Computed values

Formula  System  Functional  Remark  Result
bare (110)-oriented molybdenum surface  Cl atom (in Cl4W; bonded to W, and to 3 Mo of the surface) of the adsorbed product of the step WCl5 → WCl4* + Cl*, adsorbed at a surface density of 0.89 × 10¹⁴ per cm²  RPBE ΔSCF on r2SCAN+rVV10 geometries  not checked against measurements; the product may have lower forms  chemical shift of the chlorine 2p3/2 binding energy relative to chlorine bonded to hydrogen in HCl vapour, corrected by adding the work function of the adsorbate-free surface -3.41 eV
a-Ga2O3  O atom (neighbours Ga at 1.91 Å (which has 4 O), Ga at 1.94 Å (5 O), Ga at 1.96 Å (4 O); 2.39 Å from the defect) at an O vacancy (charge +1; the missing O was bonded to 2 Ga; nearest metals Ga at 1.7 Å, Ga at 1.9 Å, Ga at 3.0 Å, Ga at 3.5 Å and Ga at 3.6 Å)  LAK on r2SCAN geometries  a learned potential made the glass; this form is never the stable one in HSE06  integrated s spin density within the atom's PAW sphere 0.004 electrons; l = 1 projected spin population in the atom's PAW augmentation sphere 0.073 electrons